Computed values

Calculations on CaMnRhP2 [I-4m2, #119] with DFT (PBEsol) yield a theoretical band gap of 0.00 eV.
With HSE06 hybrid DFT, we obtain for the (110) facet of Zr4N [Cmce, #64] (11.1-Å-thick slab) a theoretical band gap of 0.00 eV.
Calculations on the (11-20) facet of Pt2NiAg [R-3m, #166] (5.5-Å-thick slab) with HISS yield a theoretical band gap of 0.00 eV.
Calculations on a (10-10) slab of Mo2Zn (~12 Å thick ({211} of the parent cubic lattice), outermost Mo replaced by W) with HSE06 hybrid DFT yield a theoretical band gap of 0.00 eV.
Calculations on the (100) facet of V6Mo [C2/m, #12] (17.8-Å-thick slab) with HSE06 hybrid DFT yield a theoretical band gap of 0.00 eV.
With r2SCAN meta-GGA, we obtain for V6B3C [C2/m, #12] a theoretical band gap of 0.00 eV.
With DFT (PBEsol), we obtain for Nb3W13 [Amm2] a theoretical band gap of 0.00 eV.
With DFT-LDA, we obtain for a (0001) film of V2Ru (about 13 Å thick ({111} on the underlying cubic axes), with Nb for the outermost V) a theoretical band gap of 0.00 eV.
Calculations on the (110) facet of Fe3Pt2Ni [P4/mmm, #123] (11.2-Å-thick slab) with HSE06 hybrid DFT yield a theoretical band gap of 0.00 eV.
With HSE06 hybrid DFT, we obtain for the (010) facet of Sr6SeTe5 [C2/m, #12] (6.9-Å-thick slab) a theoretical band gap of 1.72 eV.
With r²SCAN+SOC, we obtain for the (110) surface of Cs2KIrF6 [Fm-3m] (12.8 Å film) a theoretical band gap of 2.33 eV.
With HSE06 hybrid DFT, we obtain for Pr2NBi [P4/nmm] a theoretical band gap of 0.00 eV.
Calculations on the (10-10) facet of LaNiAl4Ge2 [R-3m, #166] (5.9-Å-thick slab) with DFT-LDA yield a theoretical band gap of 0.00 eV.
Calculations on the (100) facet of CoTi2Si2 [P4/mbm, #127] (8.8-Å-thick slab) with HSE06 hybrid DFT yield a theoretical band gap of 0.00 eV.
Calculations on the (10-10) facet of GaAl2C [P63/mmc, #194] (13.2-Å-thick slab) with r2SCAN meta-GGA yield a theoretical band gap of 0.00 eV.
With HSE06 hybrid DFT, we obtain for the (11-20) facet of In3Se [R-3m, #166] (5.9-Å-thick slab) a theoretical band gap of 0.00 eV.
With DFT (PBEsol), we obtain for the (11-20) surface of AuCoO2 [R-3m] (10.0 Å film) a theoretical band gap of 0.00 eV.
With r²SCAN+SOC, we obtain for the (010) facet of Sr2PdAuIn4 [Amm2, #38] (9.1-Å-thick slab) a theoretical band gap of 0.00 eV.
Calculations on the (100) facet of CaNiGe [P4/nmm, #129] (6.2-Å-thick slab) with PBEsol+DMFT yield a theoretical band gap of 0.00 eV.
Calculations on ordered AlP0.5Sb0.5 [R-3m, #166] with HSE06 hybrid DFT yield a theoretical band gap of 0.00 eV.
With DFT-LDA, we obtain for CuClI [P-1, #2] a theoretical band gap of 0.00 eV.
Calculations on a (10-10) film of Sr6Pt2Pd (about 13 Å thick (on the ordered crystal's own axes), with Cu for the outermost Pt) with HSE06 hybrid DFT yield a theoretical band gap of 0.00 eV.
With r2SCAN meta-GGA, we obtain for a (111) slab of Hf3Si (thickness ≈ 7 Å, Nb substituted for the outermost Hf) a theoretical band gap of 0.00 eV.
With HSE06 hybrid DFT, we obtain for the (10-10) facet of HfZr2C3 [P-3m1, #164] (8.5-Å-thick slab) a theoretical band gap of 0.00 eV.